Relaxed structures from a DFT study of interstitial O near the interface of amorphous Al2O3 on amorphous InGaZn4O7

They can include metastable forms and reference structures, such as a clean host or a free molecule. Learned potentials proposed many of the starting structures, and made any amorphous part.

A periodic cell (Al52Ga11In11O156Zn44, charge -2), relaxed in r2SCAN:
274
Lattice="11 0 0 0 11 0 0 0 25.5228" pbc="T T T"
Zn 3.54 4.403 0.065
O 8.55 7.722 0.145
Zn 0.535 1.309 0.189
O 5.51 3.926 0.164
Al 10.66 4.572 0.346
Zn 2.174 7.003 0.449
Zn 5.056 8.611 0.365
Ga 6.618 0.462 0.502
Zn 10.483 7.894 0.502
O 6.989 9.696 0.555
In 7.499 5.744 0.677
O 3.185 8.855 0.788
Zn 8.594 2.232 1.445
O 2.95 5.597 1.442
O 5.944 7.175 1.381
O 3.935 1.861 1.648
O 10.404 1.497 1.778
O 7.735 3.893 2.049
O 6.821 1.324 2.095
O 10.846 4.455 2.121
O 0.879 7.581 2.109
In 7.733 8.386 2.098
In 5.672 3.172 2.293
Zn 4.429 6.505 2.4
O 8.518 6.474 2.483
Zn 1.338 5.656 2.641
Zn 2.394 8.906 2.694
O 1.695 10.7 2.82
Zn 10.762 10.844 2.787
O 9.558 9.299 2.889
Ga 3.041 0.96 3.021
Zn 0.328 2.723 3.119
O 4.831 4.858 3.315
In 8.938 4.758 3.62
Zn 10.562 7.731 3.612
O 6.962 9.55 3.596
O 3.798 7.887 3.661
Zn 6.266 0.587 3.829
O 2.16 2.433 3.772
O 4.363 10.956 3.789
O 5.45 2.502 4.366
O 1.908 5.44 4.493
Zn 5.317 8.904 4.456
Ga 8.655 10.009 4.54
O 10.137 3.23 4.575
O 10.316 0.127 4.733
In 3.393 3.825 4.752
Zn 5.766 5.735 4.785
O 9.932 6.324 4.92
O 0.98 8.412 4.879
O 7.737 0.512 5.157
O 7.55 4.95 5.24
Zn 2.602 7.265 5.154
Zn 0.924 10.317 5.42
O 6.408 7.363 5.521
Zn 4.282 0.469 5.682
O 8.971 8.653 5.743
Zn 9.44 1.647 5.799
In 0.314 4.745 5.83
Ga 8.183 6.831 5.851
O 4.68 4.713 6.086
O 5.333 9.875 6.136
O 2.438 0.237 6.219
In 6.436 3.223 6.181
O 1.99 3.565 6.645
In 10.757 7.908 6.641
O 3.412 7.862 6.82
Zn 6.805 0.115 6.918
O 5.251 1.55 6.979
Zn 1.53 1.695 7.047
O 7.958 2.046 7.208
O 9.933 4.384 7.218
Zn 5.467 8.302 7.222
O 0.875 6.312 7.332
O 10.691 1.439 7.502
O 0.745 9.53 7.459
Zn 2.786 9.631 7.462
O 8.764 6.976 7.688
Zn 4.812 5.239 7.933
O 6.355 4.115 8.166
Zn 2.517 6.862 8.212
Zn 9.569 2.897 8.338
O 6.821 9.812 8.423
Ga 2.084 3.896 8.509
O 5.713 6.881 8.506
Zn 4.238 1.198 8.555
Zn 0.023 10.896 8.627
Zn 10.35 5.541 8.774
Zn 7.432 5.688 8.823
O 2.591 2.145 8.913
Zn 6.991 2.458 8.917
O 3.878 10.313 8.93
O 3.279 5.155 9.114
In 8.33 8.565 9.058
O 8.749 4.491 9.525
O 0.63 4.084 9.566
O 9.545 10.125 9.716
O 2.49 7.736 9.88
O 5.659 1.438 9.954
O 8.605 2.044 10.101
O 10.534 7.017 10.142
Zn 5.738 10.284 10.071
O 1.174 10.985 10.237
O 7.58 7.182 10.417
Zn 5.577 7.336 10.382
In 2.873 9.645 10.7
Ga 8.585 0.376 10.82
In 2.109 1.753 10.953
Ga 1.133 7.234 10.98
Ga 8.452 3.681 11.166
Zn 3.509 5.144 11.171
O 4.805 8.895 11.259
Ga 5.387 2.475 11.429
O 6.61 3.865 11.43
Zn 0.433 4.446 11.442
Zn 10.807 9.959 11.364
O 7.177 10.426 11.396
O 3.704 3.227 11.608
Zn 9.098 6.913 11.602
O 3.44 0.364 11.84
O 9.634 4.964 11.935
O 4.982 6.174 11.918
O 1.203 8.782 12
O 1.766 5.809 12.084
O 9.799 0.375 12.208
O 0.716 2.665 12.206
O 9.419 8.588 12.622
Zn 6.492 5.328 12.771
O 8.478 2.632 12.925
Zn 4.744 7.864 12.958
Zn 7.771 9.546 13
Ga 10.19 1.942 13.12
O 5.615 1.621 13.168
Al 4.083 0.565 13.439
Zn 0.039 8.575 13.649
O 7.978 6.222 13.673
Zn 9.658 5.329 13.85
O 3.041 7.554 13.898
Zn 4.28 3.293 13.999
Al 2.029 6.097 13.998
Ga 7.1 2.432 14.117
O 6.326 8.33 14.109
Zn 1.544 2.73 14.153
O 3.164 1.691 14.33
O 6.167 4.076 14.337
O 2.717 4.456 14.263
O 0.264 6.698 14.279
O 4.221 10.015 14.34
O 10.573 3.798 14.426
O 0.162 1.293 14.48
O 7.236 10.618 14.605
O 1.241 9.648 14.804
Al 2.862 8.948 14.943
Al 7.545 7.322 14.987
Al 5.79 9.773 15.237
Al 0.373 0.004 15.559
O 7.785 1.89 15.774
O 8.99 7.855 15.876
Al 8.133 0.184 15.974
Al 5.89 4.776 16.048
O 4.355 5.7 16.025
O 9.723 10.435 15.974
Al 10.767 3.799 16.136
O 1.873 6.037 16.056
Al 0.242 6.715 16.093
O 4.58 3.255 16.155
Al 2.982 4.425 16.158
O 1.496 3.269 16.291
O 6.817 6.377 16.265
O 5.326 0.179 16.547
O 10.118 5.453 16.631
O 3.173 8.462 16.597
O 6.307 8.901 16.7
O 7.396 4.161 16.97
Al 9.723 8.975 16.973
O 0.931 0.515 17.068
Al 4.825 1.793 17.096
O 0.332 8.219 17.072
O 9.849 2.873 17.249
Al 3.466 6.491 17.395
Al 1.613 1.995 17.539
Al 7.955 2.545 17.519
Al 8.517 5.407 17.527
O 7.729 10.996 17.721
Al 6.389 7.467 17.801
Al 1.922 8.685 17.839
O 3.283 1.539 17.952
O 3.076 4.715 17.955
Al 6.06 10.252 17.971
O 6.158 2.338 18.198
O 4.982 6.584 18.445
O 7.747 6.611 18.592
O 2.392 7.211 18.625
O 9.479 9.432 18.677
O 1.08 2.927 18.942
O 2.218 10.05 18.872
O 8.771 1.898 19.089
Al 10.178 3.081 19.103
O 9.139 4.578 19.083
O 5.98 8.833 19.084
Al 8.926 0.136 19.235
O 5.083 0.142 19.333
Al 3.323 0.364 19.281
Al 2.495 4.179 19.506
Al 5.722 3.083 19.717
O 6.425 4.681 20.044
O 3.924 3.077 20.114
O 1.107 5.3 20.063
Al 5.165 5.921 20.069
Al 9.998 8.499 20.067
Al 8.163 5.624 20.15
O 0.723 8.42 20.165
O 10.668 0.262 20.269
Al 2.005 6.964 20.335
Al 1.172 10.153 20.449
O 9.348 6.979 20.462
O 3.546 5.56 20.631
Al 5.026 8.629 20.562
O 7.751 10.799 20.554
O 2.44 0.423 20.826
Al 6.103 0.332 20.876
O 10.494 3.043 20.942
O 3.301 8.315 20.977
O 5.902 2.06 21.148
O 5.842 7.142 21.177
Al 0.535 4.377 21.425
O 9.508 9.181 21.638
Al 10.723 1.443 21.67
O 5.283 9.969 21.652
Al 4.255 2.609 21.853
O 2.153 3.77 22.029
O 8.35 5.543 22.014
O 1.815 6.637 22.14
Al 9.024 7.29 22.185
Al 8.399 10.473 22.227
O 0.927 10.074 22.389
O 9.216 1.125 22.522
Al 3.26 5.321 22.507
Al 2.325 0.319 22.63
O 3.952 1.135 22.784
O 4.695 4.072 22.799
Al 2.967 8.049 22.757
O 1.044 1.633 22.923
O 6.822 0.306 22.971
O 10.755 4.818 22.964
O 7.62 7.94 22.982
O 4.202 6.802 23.148
Al 5.965 7.205 23.071
Al 8.921 4.581 23.345
O 10.43 7.488 23.267
O 7.524 3.366 23.382
Al 10.605 9.296 23.404
Al 5.054 10.528 23.382
Al 7.875 1.649 23.549
O 3.255 9.809 23.469
Al 0.811 6.355 23.678
Al 1.628 3.273 23.773
O 8.953 9.937 23.895
Al 6.014 4.212 23.99
O 2.251 5.085 24.08
O 5.735 8.842 24.076
O 6.542 5.865 24.17
O 1.936 7.844 24.24
Al 7.693 8.863 24.554
O 3.036 2.761 24.725
Al 2.109 9.552 25.01
O 5.031 0.385 25.062
O 0.393 3.158 25.105
O 9.05 4.711 25.119
O 0.285 9.51 25.11
O 2.158 0.339 25.334
O 7.985 1.448 25.265
O 0.309 6.146 25.431
Al 3.61 1.35 25.515

A periodic cell (Al52Ga11In11O156Zn44, charge -1, net moment 1 μB), relaxed in r2SCAN:
274
Lattice="11 0 0 0 11 0 0 0 25.5228" pbc="T T T"
Al 3.609 1.348 0.026
Zn 3.548 4.398 0.055
O 8.549 7.737 0.15
Zn 0.534 1.317 0.178
O 5.509 3.912 0.17
Al 10.665 4.575 0.342
Zn 2.2 6.985 0.418
Zn 5.063 8.62 0.369
Ga 6.625 0.478 0.505
Zn 10.49 7.897 0.464
O 6.991 9.71 0.566
In 7.52 5.773 0.67
O 3.187 8.85 0.792
Zn 8.602 2.261 1.433
O 2.966 5.596 1.443
O 5.963 7.186 1.397
O 3.942 1.863 1.681
O 10.412 1.515 1.792
O 6.842 1.338 2.107
O 7.741 3.92 2.058
O 10.85 4.462 2.122
O 0.877 7.589 2.098
In 7.736 8.409 2.104
In 5.68 3.179 2.293
Zn 4.445 6.501 2.392
O 8.568 6.51 2.493
Zn 1.344 5.67 2.616
Zn 2.381 8.898 2.664
Zn 10.733 10.863 2.781
O 9.551 9.315 2.919
Ga 3.047 0.958 3.046
O 1.679 10.683 2.989
Zn 0.332 2.742 3.125
O 4.847 4.864 3.334
In 8.942 4.783 3.619
Zn 10.544 7.711 3.578
O 3.801 7.891 3.642
O 6.961 9.556 3.624
Zn 6.295 0.594 3.832
O 2.162 2.439 3.787
O 4.39 10.963 3.797
O 5.46 2.495 4.387
Zn 5.291 8.927 4.448
O 1.923 5.456 4.479
O 10.161 3.274 4.607
Ga 8.656 10.005 4.571
In 3.402 3.838 4.738
O 10.297 0.141 4.753
Zn 5.763 5.75 4.813
O 9.951 6.334 4.945
O 0.973 8.404 4.863
Zn 2.613 7.278 5.114
O 7.691 0.458 5.264
O 7.566 4.983 5.253
Zn 1.014 10.346 5.263
O 6.4 7.375 5.556
Zn 4.312 0.529 5.675
Zn 9.46 1.615 5.844
In 0.332 4.769 5.783
O 8.953 8.653 5.781
Ga 8.181 6.837 5.888
O 4.686 4.686 6.101
O 2.464 0.266 6.179
In 6.459 3.236 6.176
O 5.168 9.808 6.177
O 1.952 3.587 6.644
In 10.773 7.972 6.615
O 3.348 7.787 6.828
Zn 6.712 10.932 6.901
O 5.353 1.501 7.023
Zn 1.541 1.687 7.026
O 8.092 2.252 7.158
O 9.937 4.429 7.236
Zn 5.429 8.217 7.232
O 0.744 6.294 7.416
O 0.799 9.542 7.447
Zn 2.838 9.634 7.408
O 10.719 1.467 7.539
O 8.761 6.957 7.723
Zn 4.764 5.168 7.969
O 6.333 4.082 8.196
Zn 2.458 6.84 8.233
Zn 9.647 2.911 8.419
O 6.793 9.718 8.418
Ga 2.038 3.871 8.516
O 5.661 6.82 8.531
Zn 4.241 1.193 8.565
Zn 0.062 10.883 8.623
Zn 6.995 2.387 8.844
Zn 10.305 5.63 8.78
O 2.587 2.137 8.904
Zn 7.37 5.68 8.852
O 3.875 10.308 8.922
O 3.212 5.141 9.123
In 8.352 8.554 9.112
O 0.532 4.064 9.509
O 8.773 4.543 9.503
O 9.552 10.148 9.697
O 5.679 1.421 9.945
O 2.455 7.726 9.887
O 8.601 2.073 10.07
Zn 5.728 10.266 10.072
O 10.495 7.028 10.166
O 1.182 10.984 10.247
O 7.557 7.164 10.434
Zn 5.554 7.323 10.396
In 2.866 9.634 10.691
Ga 8.596 0.401 10.811
In 2.13 1.736 10.969
Ga 1.108 7.239 11.005
Ga 8.444 3.695 11.156
Zn 3.493 5.135 11.195
O 4.796 8.887 11.259
Ga 5.404 2.482 11.408
O 6.608 3.892 11.393
Zn 0.427 4.433 11.412
Zn 10.806 9.988 11.387
O 7.201 10.41 11.356
O 3.711 3.214 11.568
Zn 9.048 6.915 11.665
O 3.462 0.345 11.829
O 9.634 4.956 11.922
O 4.963 6.167 11.931
O 1.188 8.789 12.006
O 1.743 5.796 12.071
O 9.804 0.421 12.191
O 0.732 2.676 12.195
O 9.415 8.617 12.616
Zn 6.481 5.326 12.774
O 8.461 2.631 12.894
Zn 4.741 7.863 12.97
Zn 7.761 9.565 12.996
O 5.628 1.623 13.143
Ga 10.191 1.984 13.137
Al 4.106 0.551 13.427
O 7.989 6.234 13.641
Zn 0.028 8.573 13.661
Zn 9.661 5.312 13.845
O 3.027 7.546 13.885
Zn 4.296 3.283 14.018
Al 2.02 6.086 14.006
Ga 7.104 2.429 14.111
Zn 1.568 2.702 14.149
O 6.336 8.332 14.101
O 2.718 4.442 14.245
O 3.189 1.676 14.32
O 6.175 4.077 14.331
O 0.242 6.68 14.257
O 4.227 10 14.334
O 0.194 1.265 14.445
O 10.524 3.744 14.412
O 7.229 10.629 14.596
O 1.239 9.63 14.814
Al 2.863 8.935 14.941
Al 7.556 7.322 14.977
Al 5.793 9.769 15.239
Al 0.373 10.995 15.554
O 7.792 1.892 15.763
O 9.017 7.839 15.857
Al 8.133 0.185 15.968
Al 5.891 4.777 16.048
O 4.35 5.698 16.012
O 1.854 6.028 16.022
O 9.72 10.427 15.962
O 4.583 3.254 16.148
Al 10.755 3.776 16.124
Al 2.972 4.429 16.147
Al 0.218 6.711 16.076
O 6.818 6.376 16.247
O 1.49 3.262 16.27
O 5.326 0.171 16.544
O 10.112 5.431 16.606
O 3.18 8.442 16.593
O 6.339 8.903 16.696
O 7.394 4.157 16.972
Al 9.726 8.97 16.969
O 0.92 0.518 17.063
Al 4.826 1.789 17.09
O 0.331 8.206 17.07
O 9.845 2.859 17.25
Al 3.481 6.493 17.394
Al 1.61 1.994 17.531
Al 7.951 2.535 17.521
Al 8.527 5.392 17.528
O 7.731 0.013 17.717
Al 6.4 7.464 17.795
Al 1.922 8.671 17.834
O 3.281 1.538 17.94
O 3.068 4.72 17.94
Al 6.068 10.252 17.97
O 6.154 2.336 18.195
O 4.997 6.571 18.436
O 7.76 6.608 18.579
O 2.402 7.204 18.624
O 9.473 9.432 18.671
O 1.081 2.931 18.932
O 2.217 10.043 18.856
O 8.766 1.904 19.099
Al 10.181 3.077 19.104
O 9.152 4.58 19.085
O 5.976 8.829 19.078
Al 8.928 0.141 19.236
O 5.082 0.139 19.326
Al 3.323 0.357 19.263
Al 2.495 4.18 19.491
Al 5.726 3.088 19.712
O 6.434 4.684 20.045
O 3.927 3.089 20.106
O 1.116 5.296 20.065
Al 8.168 5.624 20.148
Al 5.172 5.925 20.069
Al 9.995 8.501 20.063
O 0.721 8.415 20.153
O 10.667 0.259 20.264
Al 2.01 6.962 20.333
Al 1.173 10.149 20.432
O 9.339 6.985 20.464
O 3.552 5.568 20.633
Al 5.028 8.636 20.563
O 7.747 10.8 20.553
O 2.438 0.426 20.805
Al 6.098 0.337 20.866
O 10.507 3.037 20.943
O 3.3 8.326 20.978
O 5.901 2.064 21.144
O 5.843 7.149 21.18
Al 0.545 4.371 21.425
O 9.511 9.185 21.64
Al 10.728 1.436 21.67
O 5.284 9.976 21.655
Al 4.254 2.618 21.846
O 2.162 3.764 22.038
O 8.352 5.545 22.018
O 1.818 6.639 22.141
Al 9.021 7.292 22.187
Al 8.396 10.477 22.226
O 0.935 10.07 22.372
O 9.219 1.126 22.522
Al 3.267 5.327 22.507
Al 2.335 0.317 22.6
O 3.953 1.14 22.776
O 4.698 4.075 22.806
Al 2.965 8.058 22.755
O 1.051 1.619 22.934
O 6.823 0.313 22.983
O 10.763 4.819 22.963
O 7.619 7.942 22.989
Al 5.964 7.21 23.074
O 4.201 6.814 23.154
Al 8.93 4.581 23.342
O 10.428 7.491 23.271
O 7.53 3.37 23.39
Al 10.604 9.303 23.386
Al 5.056 10.547 23.385
O 3.248 9.83 23.482
Al 7.881 1.653 23.55
Al 0.81 6.356 23.67
Al 1.634 3.267 23.774
O 8.953 9.942 23.894
Al 6.02 4.213 23.996
O 2.26 5.086 24.086
O 5.737 8.855 24.084
O 6.535 5.871 24.186
O 1.935 7.853 24.238
Al 7.69 8.876 24.552
O 3.025 2.746 24.745
Al 2.109 9.56 25.015
O 5.033 0.399 25.074
O 0.387 3.158 25.101
O 9.054 4.719 25.12
O 0.285 9.525 25.098
O 7.996 1.458 25.271
O 2.162 0.326 25.444
O 0.319 6.147 25.429

A periodic cell (Al52Ga11In11O156Zn44), relaxed in r2SCAN:
274
Lattice="11 0 0 0 11 0 0 0 25.5228" pbc="T T T"
Al 3.603 1.346 0.019
Zn 3.542 4.39 0.047
O 8.541 7.709 0.147
Zn 0.543 1.333 0.197
O 5.509 3.91 0.161
Al 10.667 4.564 0.375
Zn 2.201 6.963 0.414
Zn 5.074 8.611 0.363
Ga 6.631 0.475 0.483
Zn 10.493 7.887 0.453
O 6.993 9.705 0.551
In 7.53 5.768 0.651
O 3.199 8.835 0.792
Zn 8.58 2.287 1.414
O 5.986 7.156 1.397
O 2.964 5.58 1.452
O 3.904 1.89 1.675
O 10.396 1.56 1.814
O 6.818 1.36 2.075
O 7.739 3.968 2.06
O 0.878 7.574 2.108
In 7.73 8.396 2.08
O 10.833 4.445 2.17
In 5.671 3.199 2.264
Zn 4.44 6.512 2.385
Zn 1.344 5.666 2.63
O 8.701 6.568 2.57
Zn 2.384 8.875 2.639
Zn 10.675 10.877 2.72
O 9.537 9.329 2.868
Ga 3.016 0.959 3.013
O 1.643 10.664 2.979
Zn 0.284 2.739 3.209
O 4.852 4.887 3.329
Zn 10.46 7.656 3.529
O 6.922 9.514 3.582
In 8.915 4.782 3.655
O 3.792 7.886 3.651
Zn 6.225 0.582 3.78
O 2.12 2.396 3.833
O 4.333 10.948 3.775
O 5.413 2.52 4.329
O 1.919 5.421 4.496
Zn 5.308 8.884 4.465
Ga 8.628 10.005 4.497
O 10.295 0.14 4.734
In 3.428 3.808 4.665
O 10.146 3.311 4.761
Zn 5.734 5.729 4.85
O 0.928 8.359 4.853
Zn 1.042 10.322 5.015
O 7.693 0.488 5.082
O 9.937 6.266 5.064
Zn 2.605 7.261 5.113
O 7.538 4.954 5.283
O 6.362 7.355 5.595
Zn 4.212 0.427 5.664
O 8.943 8.632 5.686
In 0.324 4.778 5.819
Zn 9.367 1.528 5.895
Ga 8.143 6.859 5.892
O 4.615 4.665 6.108
O 5.271 9.856 6.146
O 2.359 0.1 6.187
In 6.369 3.186 6.183
In 10.743 7.955 6.584
O 1.797 3.532 6.699
O 3.331 7.773 6.83
Zn 6.738 0.106 6.885
O 5.097 1.575 6.925
Zn 1.566 1.609 6.989
O 7.823 1.882 7.154
Zn 5.418 8.314 7.27
O 0.681 6.187 7.409
O 10.728 1.33 7.521
Zn 2.755 9.572 7.464
O 8.776 7.015 7.719
O 0.8 9.252 7.739
O 9.173 4.185 8.006
Zn 4.741 5.187 7.961
O 6.353 4.132 8.173
Zn 2.408 6.863 8.246
O 6.775 9.768 8.403
Ga 2.052 3.834 8.534
O 5.602 6.864 8.533
Zn 4.251 1.185 8.576
Zn 10.127 2.667 8.722
Zn 0.105 10.761 8.652
Zn 7.304 5.803 8.769
O 2.556 2.099 8.914
Zn 7.1 2.481 8.851
Zn 10.431 5.804 8.911
O 3.871 10.295 8.912
O 3.178 5.136 9.118
In 8.333 8.623 9.095
O 8.819 4.727 9.392
O 0.495 3.992 9.512
O 9.535 10.192 9.729
O 5.735 1.471 9.901
O 2.518 7.68 9.948
O 8.716 2.154 10.089
Zn 5.753 10.304 10.073
O 10.535 7.12 10.318
O 1.196 10.982 10.279
O 7.566 7.2 10.408
Zn 5.547 7.353 10.404
In 2.894 9.636 10.697
Ga 8.621 0.448 10.842
In 2.154 1.727 10.999
Ga 1.17 7.28 11.104
Ga 8.44 3.644 11.24
Zn 3.509 5.153 11.194
O 6.629 3.915 11.343
O 4.834 8.922 11.276
Ga 5.411 2.489 11.386
Zn 10.815 9.994 11.427
O 7.196 10.511 11.388
O 3.725 3.228 11.532
Zn 0.451 4.437 11.45
Zn 9.017 7.004 11.7
O 3.527 0.36 11.805
O 9.607 4.941 11.829
O 4.976 6.184 11.931
O 1.756 5.778 12.094
O 1.244 8.844 12.066
O 9.847 0.476 12.194
O 0.755 2.687 12.211
O 9.428 8.696 12.644
Zn 6.481 5.334 12.773
O 8.453 2.614 12.913
Zn 4.757 7.882 12.984
Zn 7.754 9.62 13.009
O 5.641 1.651 13.13
Ga 10.212 2.014 13.183
Al 4.143 0.542 13.418
O 8.02 6.268 13.586
Zn 0.034 8.602 13.699
Zn 9.682 5.33 13.796
O 3.039 7.543 13.886
Zn 4.317 3.277 14.04
Al 2.035 6.08 14.037
Ga 7.098 2.422 14.14
O 6.37 8.354 14.094
Zn 1.606 2.683 14.168
O 2.734 4.428 14.245
O 0.236 6.683 14.225
O 3.217 1.659 14.31
O 6.197 4.093 14.325
O 4.245 9.991 14.329
O 10.495 3.745 14.389
O 0.214 1.275 14.476
O 7.22 10.671 14.603
O 1.256 9.639 14.847
Al 2.876 8.932 14.949
Al 7.585 7.331 14.962
Al 5.806 9.779 15.252
Al 0.378 10.999 15.584
O 7.803 1.903 15.777
O 9.066 7.822 15.833
Al 8.138 0.193 15.985
Al 5.899 4.79 16.05
O 4.346 5.698 16.007
O 1.832 6.02 15.99
O 9.718 10.421 15.959
O 4.598 3.251 16.144
Al 10.751 3.771 16.109
Al 2.972 4.431 16.149
Al 0.193 6.72 16.056
O 6.819 6.389 16.213
O 1.488 3.258 16.26
O 5.329 0.167 16.552
O 10.111 5.421 16.586
O 3.196 8.425 16.596
O 6.387 8.912 16.695
O 7.395 4.167 16.977
Al 9.733 8.964 16.973
O 0.899 0.528 17.097
Al 4.833 1.79 17.099
O 0.34 8.2 17.071
O 9.847 2.866 17.248
Al 3.504 6.494 17.403
Al 1.611 2.001 17.539
Al 7.953 2.544 17.536
Al 8.55 5.378 17.536
O 7.736 0.025 17.728
Al 6.416 7.464 17.788
Al 1.931 8.659 17.836
O 3.282 1.538 17.935
O 3.065 4.723 17.933
Al 6.078 10.255 17.979
O 6.16 2.341 18.2
O 5.022 6.551 18.426
O 7.779 6.608 18.561
O 2.418 7.197 18.627
O 9.471 9.429 18.668
O 1.087 2.942 18.932
O 2.229 10.036 18.851
O 8.774 1.908 19.105
Al 10.191 3.076 19.107
O 9.165 4.579 19.088
O 5.962 8.822 19.068
Al 8.936 0.143 19.243
O 5.088 0.144 19.327
Al 3.327 0.355 19.26
Al 2.502 4.187 19.492
Al 5.734 3.089 19.722
O 6.447 4.686 20.05
O 3.933 3.091 20.102
O 1.119 5.298 20.068
Al 5.18 5.922 20.069
O 0.723 8.411 20.143
Al 9.996 8.5 20.062
Al 8.175 5.62 20.15
O 10.668 0.253 20.261
Al 2.011 6.961 20.336
Al 1.177 10.144 20.425
O 9.335 6.986 20.463
O 3.558 5.567 20.628
Al 5.023 8.636 20.563
O 7.749 10.793 20.555
O 2.436 0.427 20.798
Al 6.101 0.337 20.871
O 10.515 3.031 20.945
O 3.297 8.326 20.983
O 5.902 2.063 21.152
O 5.843 7.149 21.176
Al 0.553 4.366 21.424
O 9.52 9.179 21.645
Al 10.731 1.429 21.67
O 5.282 9.976 21.655
Al 4.247 2.616 21.846
O 2.17 3.759 22.037
O 8.37 5.536 22.022
O 1.819 6.634 22.145
Al 9.026 7.285 22.189
Al 8.399 10.468 22.227
O 0.939 10.063 22.368
O 9.222 1.116 22.519
Al 3.27 5.324 22.506
Al 2.334 0.313 22.593
O 3.951 1.133 22.773
O 4.7 4.073 22.803
Al 2.963 8.054 22.759
O 1.05 1.615 22.939
O 6.825 0.306 22.988
O 10.777 4.8 22.973
O 7.621 7.936 22.982
Al 5.964 7.206 23.067
O 4.202 6.81 23.153
Al 8.943 4.569 23.346
O 10.428 7.48 23.281
O 7.537 3.367 23.39
Al 10.608 9.297 23.383
Al 5.052 10.545 23.383
Al 7.885 1.649 23.541
O 3.244 9.829 23.491
Al 0.812 6.343 23.675
Al 1.628 3.266 23.771
O 8.956 9.931 23.897
Al 6.023 4.21 23.985
O 2.263 5.084 24.089
O 5.736 8.847 24.079
O 6.539 5.866 24.179
O 1.935 7.844 24.245
Al 7.689 8.866 24.542
O 3.024 2.738 24.73
Al 2.11 9.554 25.02
O 5.027 0.396 25.076
O 0.399 3.161 25.122
O 9.062 4.7 25.133
O 0.285 9.515 25.101
O 8.011 1.454 25.263
O 0.319 6.131 25.443
O 2.157 0.317 25.48
